First-principles data

Q: What does v2-sregTM give for TaW3SSe7 (space group P3m1, trigonal)?
A: The density of electronic states g(E) within roughly 0.4 eV on either side of the Fermi level is 0.202 states/eV per atom.

Q: What does N12 give for Ba4Co4SiGe3 (space group I4mm, tetragonal) ((001) biaxial strain, ε = +0.5%)?
A: The density of electronic states g(E) within roughly 0.4 eV on either side of the Fermi level is 0.814 states/eV per atom, the strain energy per atom is 0.395 meV/atom and the mean in-plane stress σ∥ (positive = tensile) is 0.461 GPa.

Q: What does rMS-RPBEl give for BaRhSi (space group P2_13, cubic)?
A: The density of electronic states g(E) within roughly 0.4 eV on either side of the Fermi level is 0.686 states/eV per atom.

Task: estimate the vdW-DF-cx result for Sr2W3O8 (space group C2/m, monoclinic) (-3.6% biaxial strain in (010), no Poisson relaxation).
Answer: density of electronic states g(E) within roughly 0.4 eV on either side of the Fermi level 0.122 states/eV per atom

Q: What does HSE06+D3(BJ) give for C8H6As2O2Te4 (space group P-1, triclinic) (at 1.5 GPa)?
A: The density of electronic states g(E) within roughly 0.4 eV on either side of the Fermi level is 0.075 states/eV per atom.

Q: What does HSE12s give for Zr12Cu3Ni (space group I4/mmm, tetragonal)?
A: The density of electronic states g(E) within roughly 0.4 eV on either side of the Fermi level is 0.741 states/eV per atom.

Task: estimate the DFT (PBEsol) result for CrWN2 (space group Cm, monoclinic) ((001) biaxial strain, ε = -2.25%).
Answer: density of electronic states g(E) within roughly 0.4 eV on either side of the Fermi level 0.487 states/eV per atom, largest local magnetic moment (spin contribution) 1.885 μB and mean in-plane stress σ∥ (positive = tensile) -15.20 GPa

Q: What does DFT (PBEsol) give for gamma-Cu9In4 (at 10 GPa)?
A: The density of electronic states g(E) within roughly 0.4 eV on either side of the Fermi level is 0.178 states/eV per atom.

Task: estimate the HSE06+D3(BJ) result for NbW3SSe7 (space group P3m1) (at 4.5 GPa).
Answer: density of electronic states g(E) within roughly 0.4 eV on either side of the Fermi level 0.168 states/eV per atom

Q: What does TASK give for BaLi2GeS4 (space group P-42_1m, tetragonal)?
A: The density of electronic states g(E) within roughly 0.4 eV on either side of the Fermi level is 0.298 states/eV per atom.

Task: estimate the r2SCAN meta-GGA result for Ba4CuAgIn2O8 (space group I4/mmm, tetragonal).
Answer: density of electronic states g(E) within roughly 0.4 eV on either side of the Fermi level 0.329 states/eV per atom

Task: estimate the r2SCAN meta-GGA result for La2MnPt3As4 (space group P-4m2) (spins ferromagnetic).
Answer: density of electronic states g(E) within roughly 0.4 eV on either side of the Fermi level 0.351 states/eV per atom, degree of spin polarisation around EF -11.74 % and largest local magnetic moment (spin contribution) 4.058 μB